Benchmark for ABW-type RbAlSiO4

Density
- calculated, r²SCAN: 3.16 g/cm³
- calculated, PBE0: 3.12 g/cm³
- calculated, r2SCAN+rVV10: 3.22 g/cm³
- measured: 3.14 g/cm³